DFT results

According to DFT (PBEsol), monoclinic O3 Si1 V1(001) (C2/c) (9.9 Å thick) (remark: not the ground state) has a magnetic moment per atom of 0.50 μ_B/atom. According to DFT (PBEsol), orthorhombic ordered BaSn$_{2.75}$Ge$_{0.25}$ (Imm2) has a polycrystalline longitudinal elastic wave velocity v$_{l}$ of 3.357 km s⁻¹, an aggregate shear-wave velocity V$_{S}$ of 1.960 km s⁻¹ and a Debye temperature from elastic wave velocities of 209.1 K. At the PBEsol+SOC level, rhombohedral N1 Np2 Sb1(11$\bar{2}$0) (R$\bar{3}$m) (6.7 Å thick) shows a γ$_{surf}$ of 1.32 J m-2. According to DFT (PBEsol), the (10-10) surface of Ru4Pt (P63/mmc) (9.4 Å film) has a work function φ of 5.08 eV. According to SG4, monoclinic Ca1 La2 O6 Zr1(010) (P2$_{1}$/c) (12.0 Å thick) (remark: doubtful: it includes the strain energy of another functional's geometry) has a γ$_{surf}$ of 0.96 J m-2. At the DFT (PBEsol) level, trigonal Al2 Ga2 La1 Y1 (P$\bar{3}$m1) shows an E$_{form}$ of -0.60 eV per atom. According to DFT (PBEsol), N substituting for C in Hf4C2AsTe (P-6m2) (1 in 8) has an electronic DOS in a window of about ±0.4 eV centered on the Fermi energy of 0.286 states/eV per atom. At the DFT (PBEsol) level, a (010)-cut slab of Ca1 Ga2 Pt1 (approximately 10 Å thick) shows a work function φ of 2.84 eV.